crystal; space group; theory; volume V after geometry optimisation with a machine-learned force field [A^3/atom]; formation energy ΔEf with structures relaxed and evaluated by a machine-learned interatomic potential [eV atom⁻¹]; ML-potential decomposition energy (negative if stable, all structures relaxed with the same potential) [meV atom⁻¹]
ScAlSiO5; P-1; the learned potential PET-MAD, at its own relaxed structure and not DFT's; 10.36; -3.344; 61
CeScH6; Pmma; the learned potential PET-OMATPES, at its own relaxed structure and not DFT's; 9.28; -0.568; 48
YIrB; P21/c; the learned potential PET-MAD, at its own relaxed structure and not DFT's; 16.30; -0.646; 177
orthorhombic AuSi; Cmcm, No. 63; the learned potential PET-MAD, at its own relaxed structure and not DFT's; 18.21; 0.226; 228